DFT results

* h-BN-like Al0.67Sc0.33N with 8.33% La substitution on the cation sublattice, layers constrained to be planar, epitaxially strained to the (0001) plane of the wurtzite phase at 0% biaxial strain, single Al28Sc16La4N48 SQS: PBEsol (remark: not checked against measurements) lattice constant a 3.333 angstrom, lattice parameter c 4.640 angstrom
* layered hexagonal (held flat) Al0.75Sc0.25N with Ge on 6.25% of the cation sites and compensating vacancies on 2.08% of the cation sites, stress-free, one quasi-random Al32Sc12Ge3N48 cell: r²SCAN+rVV10 (remark: not checked against measurements) lattice constant a 3.394 angstrom, lattice parameter c 4.276 angstrom